DFT (PBEsol) run on Fe2Ir (C2/m) finished: average DOS within approximately ±0.2 eV of the Fermi level = 1.098 states/eV per atom, spin polarisation near the Fermi level = -1.88 %, largest atomic spin magnetic moment = 2.448 μ_B
DFT (PBEsol) run on BaIr2Ga5 (#71) finished: average DOS within approximately ±0.2 eV of the Fermi level = 0.445 states/eV per atom
r2SCAN+SOC run on HfFeSb (#186) finished: average DOS within approximately ±0.2 eV of the Fermi level = 0.381 states/eV per atom, largest atomic spin magnetic moment = 1.642 μ_B, magnitude of the largest atomic orbital magnetic moment = 0.050 μ_B
PBEsol+SOC run on TaFeIrNi (#47) finished: average DOS within approximately ±0.2 eV of the Fermi level = 0.606 states/eV per atom, largest atomic spin magnetic moment = 1.672 μ_B, magnitude of the largest atomic orbital magnetic moment = 0.044 μ_B
SCAN run on Pt5SnSb (#123) finished: average DOS within approximately ±0.2 eV of the Fermi level = 0.419 states/eV per atom
DFT (PBEsol) run on Ta2W3 (#166) finished: average DOS within approximately ±0.2 eV of the Fermi level = 0.501 states/eV per atom
DFT (PBEsol) run on YFeGa (#129), (110) plane strained biaxially by +2%, remaining dimensions unchanged finished: average DOS within approximately ±0.2 eV of the Fermi level = 0.801 states/eV per atom, E_strained − E_unstrained = 8.208 meV atom⁻¹, half-trace of the in-plane stress tensor (compression negative) = 3.663 GPa
r2SCAN+SOC run on Nb2TaSiGe5 (C2) finished: average DOS within approximately ±0.2 eV of the Fermi level = 0.355 states/eV per atom
r2SCAN meta-GGA run on UNiSb (P63/mmc) (remark: doubtful: this method may have relaxed the cell to another structure than the given one) finished: average DOS within approximately ±0.2 eV of the Fermi level = 1.048 states/eV per atom
MVS run on Co7RhNi2 (#156) finished: average DOS within approximately ±0.2 eV of the Fermi level = 0.834 states/eV per atom, spin polarisation near the Fermi level = -67.31 %, largest atomic spin magnetic moment = 1.963 μ_B
r2SCAN meta-GGA run on Sc5Pt4Sn (#123), under uniaxial strain of +2.4% in the [100] direction finished: average DOS within approximately ±0.2 eV of the Fermi level = 0.581 states/eV per atom
r2SCAN meta-GGA run on Au3PO4 (#215) finished: average DOS within approximately ±0.2 eV of the Fermi level = 0.245 states/eV per atom
vdW-DF-cx run on SnMoSe4 (#8) finished: average DOS within approximately ±0.2 eV of the Fermi level = 0.456 states/eV per atom
AM05 run on V6WFe (#38), (001) plane strained biaxially by -0.5% finished: average DOS within approximately ±0.2 eV of the Fermi level = 1.097 states/eV per atom
BEEF-vdW run on La2SbO2 (#139), lattice fixed to that of Y2SbO2 finished: average DOS within approximately ±0.2 eV of the Fermi level = 0.169 states/eV per atom
rVV10 run on Nb6MoPd (Cmmm) finished: average DOS within approximately ±0.2 eV of the Fermi level = 0.807 states/eV per atom